| Compound | Space group | Theory | Calculated least direct gap [eV] | Calculated band gap with spin-orbit coupling [eV] | Calculated least direct gap with spin-orbit coupling [eV] |
|---|---|---|---|---|---|
| CsBiMgI6 | P312, no. 149 | HSE06 | 3.68 | 2.45 | 2.46 |